Sb3Te2(10-11) (R-3m) (thickness t = 10.9 Å) was studied in r2SCAN, where its work function equals 4.86 eV.